Calculated properties

When tetragonal AgCo₂AlTe₄ (space group I-42m, #121) is calculated with vdW-DF-cx (remark: not the ground state; doubtful), the DOS within ~0.2 eV of EF is 0.908 states/eV per atom.
We ran PBEsol on orthorhombic ZnGaSnBi₃ (space group Imm2, #44) and found that its DOS within ~0.2 eV of EF is 0.147 states/eV per atom.
When orthorhombic Ag₄Co (space group Ibam, #72) is calculated with HSE06, the DOS within ~0.2 eV of EF is 0.268 states/eV per atom, the spin polarization ratio near the Fermi energy is -7.77 % and the maximum spin magnetic moment on a single atom is 2.180 Bohr magnetons.
When cubic InTlH₆ (space group Fm-3m, #225) is calculated with r2SCAN+rVV10, the DOS within ~0.2 eV of EF is 0.143 states/eV per atom.
We ran SG4 on tetragonal Ag₄SO₅ (space group I4/m, #87) and found that its DOS within ~0.2 eV of EF is 0.505 states/eV per atom.
When TcPt3O6 (space group Cmmm) (+1.5% biaxial strain in the (010) plane) is calculated with rev-vdW-DF2, the DOS within ~0.2 eV of EF is 0.459 states/eV per atom, the energy difference ΔE with respect to the unstrained lattice is 5.127 meV atom⁻¹ and the ⟨σ∥⟩ (tension positive) is 4.867 GPa.
We ran r2SCAN+SOC on orthorhombic LaZn₄Ga₂ (space group Cmmm, #65) and found that its DOS within ~0.2 eV of EF is 0.306 states/eV per atom.
We ran BLYP on monoclinic Ca₂TiSnPN₃ (space group Pm, #6) ((001) biaxial strain, ε = -1.2%) and found that its DOS within ~0.2 eV of EF is 0.056 states/eV per atom.
When YNi2 (space group Fd-3m) is calculated with LDA, the DOS within ~0.2 eV of EF is 0.481 states/eV per atom.
When BaCaMn4As4 (space group Pm) (+2% biaxial strain in the (001) plane) is calculated with r2SCAN, the DOS within ~0.2 eV of EF is 0.411 states/eV per atom and the maximum spin magnetic moment on a single atom is 3.856 Bohr magnetons.
When monoclinic PbSi₄C₄Sn (space group Cm, #8) is calculated with r2SCAN, the DOS within ~0.2 eV of EF is 0.144 states/eV per atom.
When PdPt2Al (space group P4/mmm) is calculated with WC, the DOS within ~0.2 eV of EF is 0.750 states/eV per atom and the average electron speed at the Fermi level is 3.818 10⁵ m/s.
We ran LDA on rhombohedral BiInAs₂ (space group R3m, #160) and found that its DOS within ~0.2 eV of EF is 0.514 states/eV per atom and its average electron speed at the Fermi level is 6.199 10⁵ m/s.
We ran r2SCAN+D4 on LuAuSi (space group P-6m2) (+2.25% uniaxial strain along [0001], other dimensions held) and found that its DOS within ~0.2 eV of EF is 0.293 states/eV per atom.
When rhombohedral Mn₃Fe₂Co₂ (space group R3m, #160) is calculated with BEEF-vdW, the DOS within ~0.2 eV of EF is 1.542 states/eV per atom.
We ran HSEsol+SOC on cubic Li₃MgO (space group Pm-3m, #221) and found that its DOS within ~0.2 eV of EF is 0.395 states/eV per atom, its Hill shear modulus is 14.93 GPa, its VRH-averaged elastic modulus E is 39.79 GPa, its elastic stiffness constant C11 is 55.36 GPa, its elastic stiffness constant C12 is 31.74 GPa and its elastic stiffness constant C44 is 17.46 GPa.
When hexagonal MgV₂B₆ (space group P6/mmm, #191) is calculated with HSE06, the DOS within ~0.2 eV of EF is 0.195 states/eV per atom.
We ran r2SCAN+D4 on Mg4ZnGa (space group P4/mmm) (+3% uniaxial strain along [100]) and found that its DOS within ~0.2 eV of EF is 0.334 states/eV per atom.
When BaNiPdP4 (space group I-4m2) (-0.5% uniaxial strain along [100]) is calculated with rev-vdW-DF2, the DOS within ~0.2 eV of EF is 0.372 states/eV per atom.
We ran WC on tetragonal FeIr₂Ga₃ (space group P4/mmm, #123) and found that its DOS within ~0.2 eV of EF is 0.404 states/eV per atom.
When monoclinic Al₃Te₄ (space group C2/m, #12) (with the lattice vectors of Sc₃Te₄) is calculated with PBEsol, the DOS within ~0.2 eV of EF is 0.243 states/eV per atom.
We ran rSCAN on YWO4 (space group Cmmm) and found that its DOS within ~0.2 eV of EF is 0.442 states/eV per atom.
When rhombohedral Hf₃In₂ (space group R-3m, #166) (at a pressure of 2 GPa) is calculated with HSE06, the DOS within ~0.2 eV of EF is 0.611 states/eV per atom.
We ran PBEsol+SOC on WC-type VC and found that its DOS within ~0.2 eV of EF is 0.790 states/eV per atom, its maximum spin magnetic moment on a single atom is 0.560 Bohr magnetons and its maximum on-site orbital magnetic moment (absolute value) is 0.014 Bohr magnetons.